Simulation summary

MgMnSe2 (P-4m2), at 6 GPa | LDA | computed E$_{gap}$ 0.25 eV
TaNbCo2Ag4 (P-4m2) | HSE06 | computed E$_{gap}$ 0.00 eV
Ca4Au4AlCd (Pmmm) | PBEsol | formation energy from the elements -0.67 eV atom⁻¹
CoNiCuAl2 (P3m1), at 12 GPa | LDA | electronic density of states near the Fermi level (within about 0.2 eV) 0.522 states/eV per atom